| Compound | Space group | Case | Method | Remark | Result |
|---|---|---|---|---|---|
| Sc2InO | P63/mmc | temperature: 300, grain: 20, mass of: In, mass: 60.0 | Boltzmann equation in r²SCAN, with In's mass set to 60 | without scattering by electrons; metallic, and in good metals electrons carry most of the heat; the lattice part leaves out scattering by electrons, so may be too high | mean lattice thermal conductivity at 300 K by the Boltzmann equation in r2SCAN, with one element's mass changed 11.92 W/(m K); lattice thermal conductivity in its best direction at 300 K by the Boltzmann equation in r2SCAN, with one element's mass changed 13.63 W/(m K); lattice thermal conductivity in its worst direction at 300 K by the Boltzmann equation in r2SCAN, with one element's mass changed 8.49 W/(m K); ratio of the best direction's lattice thermal conductivity to the worst's at 300 K by the Boltzmann equation in r2SCAN, with one element's mass changed 1.61; mean lattice thermal conductivity with one isotope of each element at 300 K by the Boltzmann equation in r2SCAN, with one element's mass changed 11.93 W/(m K); lattice thermal conductivity along a at 300 K by the Boltzmann equation in r2SCAN, with one element's mass changed 13.63 W/(m K) |
| BaW2O6 | Cmcm | temperature: 300, mass of: Ba, mass: 1.0 | Boltzmann equation in r²SCAN, with Ba's mass set to 1 | without scattering by electrons; metallic, and in good metals electrons carry most of the heat; the lattice part leaves out scattering by electrons, so may be too high | mean lattice thermal conductivity at 300 K by the Boltzmann equation in r2SCAN, with one element's mass changed 19.91 W/(m K); lattice thermal conductivity in its best direction at 300 K by the Boltzmann equation in r2SCAN, with one element's mass changed 31.80 W/(m K); lattice thermal conductivity in its worst direction at 300 K by the Boltzmann equation in r2SCAN, with one element's mass changed 12.80 W/(m K); ratio of the best direction's lattice thermal conductivity to the worst's at 300 K by the Boltzmann equation in r2SCAN, with one element's mass changed 2.48; mean lattice thermal conductivity with one isotope of each element at 300 K by the Boltzmann equation in r2SCAN, with one element's mass changed 20.09 W/(m K); lattice thermal conductivity along a at 300 K by the Boltzmann equation in r2SCAN, with one element's mass changed 12.80 W/(m K) |
| wurtzite CdS | P6₃mc | temperature: 300, mass of: Cd, mass: 65.4 | Boltzmann equation in r²SCAN, with Cd's mass set to 65.4 | - | mean lattice thermal conductivity at 300 K by the Boltzmann equation in r2SCAN, with one element's mass changed 15.68 W/(m K); lattice thermal conductivity in its best direction at 300 K by the Boltzmann equation in r2SCAN, with one element's mass changed 16.82 W/(m K); lattice thermal conductivity in its worst direction at 300 K by the Boltzmann equation in r2SCAN, with one element's mass changed 15.11 W/(m K); ratio of the best direction's lattice thermal conductivity to the worst's at 300 K by the Boltzmann equation in r2SCAN, with one element's mass changed 1.11; mean lattice thermal conductivity with one isotope of each element at 300 K by the Boltzmann equation in r2SCAN, with one element's mass changed 16.24 W/(m K); mean width of the phonons, as a share of their frequency, at 300 K by the Boltzmann equation in r2SCAN, with one element's mass changed 1.68 % |
| geikielite (MgTiO₃) | R3̄ | temperature: 300, mass of: Mg, mass: 55.9 | Boltzmann equation in r²SCAN, with Mg's mass set to 55.9 | - | mean lattice thermal conductivity at 300 K by the Boltzmann equation in r2SCAN, with one element's mass changed 10.86 W/(m K); lattice thermal conductivity in its best direction at 300 K by the Boltzmann equation in r2SCAN, with one element's mass changed 10.89 W/(m K); lattice thermal conductivity in its worst direction at 300 K by the Boltzmann equation in r2SCAN, with one element's mass changed 10.80 W/(m K); ratio of the best direction's lattice thermal conductivity to the worst's at 300 K by the Boltzmann equation in r2SCAN, with one element's mass changed 1.01; mean lattice thermal conductivity with one isotope of each element at 300 K by the Boltzmann equation in r2SCAN, with one element's mass changed 11.03 W/(m K); mean width of the phonons, as a share of their frequency, at 300 K by the Boltzmann equation in r2SCAN, with one element's mass changed 2.07 % |
| Mg₄Te₃S | P4̄m2 | temperature: 300, grain: 20, mass of: S, mass: 79.0 | Boltzmann equation in r²SCAN+rVV10, with S's mass set to 79 | - | mean lattice thermal conductivity at 300 K by the Boltzmann equation in r2SCAN, with one element's mass changed 8.77 W/(m K); lattice thermal conductivity in its best direction at 300 K by the Boltzmann equation in r2SCAN, with one element's mass changed 9.63 W/(m K); lattice thermal conductivity in its worst direction at 300 K by the Boltzmann equation in r2SCAN, with one element's mass changed 7.04 W/(m K); ratio of the best direction's lattice thermal conductivity to the worst's at 300 K by the Boltzmann equation in r2SCAN, with one element's mass changed 1.37; mean lattice thermal conductivity with one isotope of each element at 300 K by the Boltzmann equation in r2SCAN, with one element's mass changed 9.10 W/(m K); mean width of the phonons, as a share of their frequency, at 300 K by the Boltzmann equation in r2SCAN, with one element's mass changed 0.88 % |
| AgCd2BS4 | Pmn21 | temperature: 300, mass of: Cd, mass: 200.6 | Boltzmann equation in r²SCAN, with Cd's mass set to 200.6 | - | mean lattice thermal conductivity at 300 K by the Boltzmann equation in r2SCAN, with one element's mass changed 1.44 W/(m K); lattice thermal conductivity in its best direction at 300 K by the Boltzmann equation in r2SCAN, with one element's mass changed 1.57 W/(m K); lattice thermal conductivity in its worst direction at 300 K by the Boltzmann equation in r2SCAN, with one element's mass changed 1.34 W/(m K); ratio of the best direction's lattice thermal conductivity to the worst's at 300 K by the Boltzmann equation in r2SCAN, with one element's mass changed 1.17; mean lattice thermal conductivity with one isotope of each element at 300 K by the Boltzmann equation in r2SCAN, with one element's mass changed 1.45 W/(m K); mean width of the phonons, as a share of their frequency, at 300 K by the Boltzmann equation in r2SCAN, with one element's mass changed 2.71 % |
| ZnAl2GeN4 | Pmn21 | temperature: 300, mass of: Al, mass: 69.0 | Boltzmann equation in r²SCAN, with Al's mass set to 69 | - | mean lattice thermal conductivity at 300 K by the Boltzmann equation in r2SCAN, with one element's mass changed 94.31 W/(m K); lattice thermal conductivity in its best direction at 300 K by the Boltzmann equation in r2SCAN, with one element's mass changed 99.27 W/(m K); lattice thermal conductivity in its worst direction at 300 K by the Boltzmann equation in r2SCAN, with one element's mass changed 91.71 W/(m K); ratio of the best direction's lattice thermal conductivity to the worst's at 300 K by the Boltzmann equation in r2SCAN, with one element's mass changed 1.08; mean lattice thermal conductivity with one isotope of each element at 300 K by the Boltzmann equation in r2SCAN, with one element's mass changed 101.25 W/(m K); mean width of the phonons, as a share of their frequency, at 300 K by the Boltzmann equation in r2SCAN, with one element's mass changed 0.44 % |
| MgBe₂As₂ | P3̄m1 | temperature: 300, grain: 20, mass of: Be, mass: 24.3 | Boltzmann equation in r²SCAN, with Be's mass set to 24.3 | - | mean lattice thermal conductivity at 300 K by the Boltzmann equation in r2SCAN, with one element's mass changed 8.06 W/(m K); lattice thermal conductivity in its best direction at 300 K by the Boltzmann equation in r2SCAN, with one element's mass changed 9.33 W/(m K); lattice thermal conductivity in its worst direction at 300 K by the Boltzmann equation in r2SCAN, with one element's mass changed 5.53 W/(m K); ratio of the best direction's lattice thermal conductivity to the worst's at 300 K by the Boltzmann equation in r2SCAN, with one element's mass changed 1.68; mean lattice thermal conductivity with one isotope of each element at 300 K by the Boltzmann equation in r2SCAN, with one element's mass changed 8.11 W/(m K); mean width of the phonons, as a share of their frequency, at 300 K by the Boltzmann equation in r2SCAN, with one element's mass changed 1.50 % |
| Hg₂BeTe₃ | Cmc2₁ | temperature: 300, mass of: Hg, mass: 24.3 | Boltzmann equation in r²SCAN+rVV10, with Hg's mass set to 24.3 | - | mean lattice thermal conductivity at 300 K by the Boltzmann equation in r2SCAN, with one element's mass changed 1.84 W/(m K); lattice thermal conductivity in its best direction at 300 K by the Boltzmann equation in r2SCAN, with one element's mass changed 1.99 W/(m K); lattice thermal conductivity in its worst direction at 300 K by the Boltzmann equation in r2SCAN, with one element's mass changed 1.69 W/(m K); ratio of the best direction's lattice thermal conductivity to the worst's at 300 K by the Boltzmann equation in r2SCAN, with one element's mass changed 1.18; mean lattice thermal conductivity with one isotope of each element at 300 K by the Boltzmann equation in r2SCAN, with one element's mass changed 1.86 W/(m K); mean width of the phonons, as a share of their frequency, at 300 K by the Boltzmann equation in r2SCAN, with one element's mass changed 4.83 % |
| ZnSb2O6 | P42/mnm | temperature: 300, mass of: Sb, mass: 180.9 | Boltzmann equation in r²SCAN, with Sb's mass set to 180.9 | - | mean lattice thermal conductivity at 300 K by the Boltzmann equation in r2SCAN, with one element's mass changed 18.90 W/(m K); lattice thermal conductivity in its best direction at 300 K by the Boltzmann equation in r2SCAN, with one element's mass changed 19.85 W/(m K); lattice thermal conductivity in its worst direction at 300 K by the Boltzmann equation in r2SCAN, with one element's mass changed 18.42 W/(m K); ratio of the best direction's lattice thermal conductivity to the worst's at 300 K by the Boltzmann equation in r2SCAN, with one element's mass changed 1.08; mean lattice thermal conductivity with one isotope of each element at 300 K by the Boltzmann equation in r2SCAN, with one element's mass changed 19.24 W/(m K); mean width of the phonons, as a share of their frequency, at 300 K by the Boltzmann equation in r2SCAN, with one element's mass changed 1.02 % |
| Ba₃(BO₃)P | P6₃/mmc | temperature: 300, mass of: P, mass: 121.8 | Boltzmann equation in r²SCAN+rVV10, with P's mass set to 121.8 | - | mean lattice thermal conductivity at 300 K by the Boltzmann equation in r2SCAN, with one element's mass changed 1.68 W/(m K); lattice thermal conductivity in its best direction at 300 K by the Boltzmann equation in r2SCAN, with one element's mass changed 1.82 W/(m K); lattice thermal conductivity in its worst direction at 300 K by the Boltzmann equation in r2SCAN, with one element's mass changed 1.41 W/(m K); ratio of the best direction's lattice thermal conductivity to the worst's at 300 K by the Boltzmann equation in r2SCAN, with one element's mass changed 1.28; mean lattice thermal conductivity with one isotope of each element at 300 K by the Boltzmann equation in r2SCAN, with one element's mass changed 1.76 W/(m K); mean width of the phonons, as a share of their frequency, at 300 K by the Boltzmann equation in r2SCAN, with one element's mass changed 3.41 % |
| Al₆Ge₅ | R3̄c | temperature: 300, mass of: Al, mass: 72.6 | Boltzmann equation in r²SCAN, with Al's mass set to 72.6 | - | mean lattice thermal conductivity at 300 K by the Boltzmann equation in r2SCAN, with one element's mass changed 4.21 W/(m K); lattice thermal conductivity in its best direction at 300 K by the Boltzmann equation in r2SCAN, with one element's mass changed 4.51 W/(m K); lattice thermal conductivity in its worst direction at 300 K by the Boltzmann equation in r2SCAN, with one element's mass changed 4.06 W/(m K); ratio of the best direction's lattice thermal conductivity to the worst's at 300 K by the Boltzmann equation in r2SCAN, with one element's mass changed 1.11; mean lattice thermal conductivity with one isotope of each element at 300 K by the Boltzmann equation in r2SCAN, with one element's mass changed 4.23 W/(m K); mean width of the phonons, as a share of their frequency, at 300 K by the Boltzmann equation in r2SCAN, with one element's mass changed 2.80 % |
| NaNiIO₆ | P312 | temperature: 300, grain: 20, mass of: Na, mass: 85.5 | Boltzmann equation in r²SCAN, with Na's mass set to 85.5 | - | mean lattice thermal conductivity at 300 K by the Boltzmann equation in r2SCAN, with one element's mass changed 8.12 W/(m K); lattice thermal conductivity in its best direction at 300 K by the Boltzmann equation in r2SCAN, with one element's mass changed 11.33 W/(m K); lattice thermal conductivity in its worst direction at 300 K by the Boltzmann equation in r2SCAN, with one element's mass changed 1.71 W/(m K); ratio of the best direction's lattice thermal conductivity to the worst's at 300 K by the Boltzmann equation in r2SCAN, with one element's mass changed 6.64; mean lattice thermal conductivity with one isotope of each element at 300 K by the Boltzmann equation in r2SCAN, with one element's mass changed 8.23 W/(m K); mean width of the phonons, as a share of their frequency, at 300 K by the Boltzmann equation in r2SCAN, with one element's mass changed 0.85 % |
| fluorite EuF₂ | - | temperature: 300, mass of: F, mass: 79.9 | Boltzmann equation in r²SCAN, with F's mass set to 79.9 | without scattering by electrons or spins | mean lattice thermal conductivity at 300 K by the Boltzmann equation in r2SCAN, with one element's mass changed 4.70 W/(m K); lattice thermal conductivity in its best direction at 300 K by the Boltzmann equation in r2SCAN, with one element's mass changed 4.70 W/(m K); lattice thermal conductivity in its worst direction at 300 K by the Boltzmann equation in r2SCAN, with one element's mass changed 4.70 W/(m K); ratio of the best direction's lattice thermal conductivity to the worst's at 300 K by the Boltzmann equation in r2SCAN, with one element's mass changed 1.00; mean lattice thermal conductivity with one isotope of each element at 300 K by the Boltzmann equation in r2SCAN, with one element's mass changed 4.71 W/(m K); lattice thermal conductivity along a at 300 K by the Boltzmann equation in r2SCAN, with one element's mass changed 4.70 W/(m K) |
| Hg₂ZnTe₃ | Imm2 | temperature: 300, mass of: Hg, mass: 65.4 | Boltzmann equation in r²SCAN+rVV10, with Hg's mass set to 65.4 | - | mean lattice thermal conductivity at 300 K by the Boltzmann equation in r2SCAN, with one element's mass changed 1.43 W/(m K); lattice thermal conductivity in its best direction at 300 K by the Boltzmann equation in r2SCAN, with one element's mass changed 1.51 W/(m K); lattice thermal conductivity in its worst direction at 300 K by the Boltzmann equation in r2SCAN, with one element's mass changed 1.31 W/(m K); ratio of the best direction's lattice thermal conductivity to the worst's at 300 K by the Boltzmann equation in r2SCAN, with one element's mass changed 1.16; mean lattice thermal conductivity with one isotope of each element at 300 K by the Boltzmann equation in r2SCAN, with one element's mass changed 1.43 W/(m K); mean width of the phonons, as a share of their frequency, at 300 K by the Boltzmann equation in r2SCAN, with one element's mass changed 4.47 % |
| K₂ThS₃ | C2/m | temperature: 300, mass of: Th, mass: 91.2 | Boltzmann equation in r²SCAN, with Th's mass set to 91.2 | - | mean lattice thermal conductivity at 300 K by the Boltzmann equation in r2SCAN, with one element's mass changed 2.21 W/(m K); lattice thermal conductivity in its best direction at 300 K by the Boltzmann equation in r2SCAN, with one element's mass changed 2.73 W/(m K); lattice thermal conductivity in its worst direction at 300 K by the Boltzmann equation in r2SCAN, with one element's mass changed 1.69 W/(m K); ratio of the best direction's lattice thermal conductivity to the worst's at 300 K by the Boltzmann equation in r2SCAN, with one element's mass changed 1.62; mean lattice thermal conductivity with one isotope of each element at 300 K by the Boltzmann equation in r2SCAN, with one element's mass changed 2.22 W/(m K); mean width of the phonons, as a share of their frequency, at 300 K by the Boltzmann equation in r2SCAN, with one element's mass changed 1.90 % |